First-principles data

one F atom replacing one O atom in amorphous In-Zn oxide (In:Zn atomic ratio 1:3), site-averaged by r2SCAN meta-GGA (remark: a learned potential made the glass; not checked against measurements; a lower hop is often missed; one hop doesn't show how mobile it is) → lowest single-hop migration barrier of F, charge +1 1.55 eV
clean (111) surface of copper, surface Cu atom (bonded to 9 Cu, and to Al of the adsorbate; 0.1 Å below the adsorbate-free surface's top heavy atom) beside intact adsorbed AlMeCl2, coverage = 1.14/nm2 by r2SCAN+rVV10 → shortest Cu–Cu bond 2.47 Å, longest Cu–Cu bond length 2.54 Å, bond length between surface Cu and adsorbate Al 2.48 Å
elementary step AlH(CH₃)₂* → Al(CH₃)₂* + H* on RuAl(100) (Al termination) with PF₃ pre-adsorbed at 1.9 per nm², 1.07 nm² surface supercell by r2SCAN+rVV10//rev-vdW-DF2 (remark: the same calculation in rev-vdW-DF2 missed its lab check on clean surfaces' barriers; it may split as it lands) → activation barrier relative to the adsorbed reactant 1.03 eV
missing O atom with H added, near the boundary of amorphous ZrO₂ on amorphous Al₂O₃, 5.2 Å from interface 1 on the amorphous Al₂O₃ side by HISS (remark: one site in one model; a metastable level in HSE06; includes a wider rearrangement of the stack; its depth differs with its charge; the same calculation in HSE06 missed its lab check) → (0/-1) charge transition level above the a-ZrO₂ VBM 4.68 eV
isolated Mo adatom at the A step of stepped Ag(111) (square microfacet) by DFT (PBEsol) (remark: the adatom is metastable, as it's lower once it enters or rearranges the surface) → E(step foot) − E(terrace) -0.828 eV
diffusion of the pair of substitutional Ge and a vacancy on Ni sites along the Σ5 (310)[001] symmetric tilt grain boundary in CsCl-type NiAl by RPBE (remark: not checked against measurements) → energy of the defect at the boundary minus that of the same defect in bulk NiAl -1.73 eV
amorphous multicomponent oxide with In, Ga and Zn cations in a mole ratio of 3:1:2, O atom (bonded to 3 In and 1 Zn; 3.70 Å from the defect) at interstitial H (charge -1; as a hydroxyl; nearest metals Ga at 2.6 Å, In at 2.7 Å, In at 2.7 Å, Zn at 2.8 Å and Zn at 2.8 Å) by r2SCAN meta-GGA (remark: such values missed their lab check; a learned potential made the glass; metals trap two of the electrons, and in HSE06 such forms are almost never as stable as charge +1; includes a lasting rearrangement of the glass) → ¹⁷O C_Q 2.81 MHz, η (EFG) 0.43
SiH₂(CH₃)₂* dissociation to SiH(CH₃)₂* + H* at the (110) surface of tungsten by RPBE//rev-vdW-DF2 (remark: it probably has a faster way to split) → activation barrier relative to the adsorbed reactant 0.06 eV, TS energy vs. gas-phase reactant -1.33 eV
GaN, nitrogen-site silicon, charge state q = 0, spin S = 1/2 by DFT (PBEsol) (remark: from a small supercell, whose images affect the defect strongly) → on-site spring constant k_min of silicon in the most compliant direction 14.0 eV/Å², intermediate principal on-site spring constant k_mid of silicon 17.5 eV/Å², on-site force constant of Si along the stiffest direction 21.0 eV/Å²
one Au atom adsorbed on the Al(111) slab with an applied equibiaxial tensile strain of 3% by r2SCAN+rVV10 (remark: not checked against measurements) → ΔE_hop, easy direction 0.108 eV, exchange diffusion barrier with a surface atom 0.427 eV
4H-SiC in P63mc, Mg on Si's site next to vanadium (V, which isn't a vacancy) on Si's site, 4H polytype, charge -1, Cs symmetry, local vibrational mode: the 5th highest of 5, mostly of atoms other than the defect's Mg, in a phonon gap by r2SCAN meta-GGA (remark: its lab check passed, but had no case like this; the structure may be metastable in r2SCAN) → harmonic isotopic frequency shift on replacing ²⁴Mg with ²⁶Mg at the defect's Mg site -0.8 cm⁻¹
O-vacancy defect in a-In-Ga-Zn-O of metal composition In:Ga:Zn = 2:1:1 (atomic), sample #2, 171 atoms by r2SCAN meta-GGA (remark: a learned potential made the glass; not checked against measurements; the RPA puts such levels lower in energy) → defect level +2/0 below E_C (positive = below the CBM), with each charge state at its minimum-energy site -0.64 eV